First-principles data

## MgGeS3O12 (R3c)
r²SCAN results
S–O nearest-neighbor distance: 1.44 Å
Ge–O nearest-neighbor distance: 1.88 Å
Mg–O nearest-neighbor distance: 2.04 Å

## Ag7ScF12 (R-3)
r²SCAN results
Ag RMS displacement per axis at 0 K: 0.048 Å
Sc RMS displacement per axis at 0 K: 0.047 Å
F RMS displacement per axis at 0 K: 0.079 Å